## SiH2N(C(CH3)(NCH(CH3)2))(CH(CH3)2) adsorbed on the Si-terminated NiSi2(111) surface
optB88-vdW//rev-vdW-DF2 results
remark: the same calculation in rev-vdW-DF2 missed its lab check
formation energy (against CH4(g), NH3(g), SiH4(g) and H2(g)): 4.81 eV